Computed values

Calculations on a Ga atom (bonded to 4 O; 3.05 Å from the defect) at an O vacancy holding one H (charge +1; as H on metal; the missing O was bonded to 1 Ga and 2 Zn; nearest metals Ga at 1.7 Å, Zn at 2.0 Å, Ga at 3.0 Å, Zn at 3.1 Å and Ga at 3.7 Å) in a-InGaZnO4 at a low density of 5.53 g/cm³ with LAK on r²SCAN geometries (remark: such values missed their lab check; a learned potential made the glass) yield a ⁷¹Ga C_Q of 12.1 MHz.